Calculated properties

At the r²SCAN+rVV10 level, a free-standing rutile (P42/mnm) GeO2(110) slab with 6 cation layers (dopants in the second cation layer: 2 Al for Ge and 1 O vacancy in a bare 2×1 cell of 36 Å²) (remark: not checked against measurements) shows a mean effective coordination number of Al of 5.9, a mean bond length of Al of 1.893 Å, a mean Bader charge of Al of 2.53 e, a shortest distance from Al to Al of 2.86 Å, a shortest distance from Al to O vacancy of 3.96 Å and a mean change in the bond vectors far from the dopants of 0.02 Å.
According to r²SCAN+rVV10, a free-standing (101) slab of tetragonal (P42/nmc) ZrO2 with 6 cation layers (indexed on a 3.6 × 3.6 × 5.2 Å cell, bare, doped with 1 Al for Zr and 1 F for O per 45 Å² cell, dopants in the middle layers) (remark: not checked against measurements) has a mean effective coordination number of Al of 4.5, a mean bond length of Al of 1.850 Å, a mean Bader charge of Al of 2.51 e, a mean number of cations bound to F of 3, a mean bond length of F of 2.330 Å and a mean Bader charge of F of -0.88 e.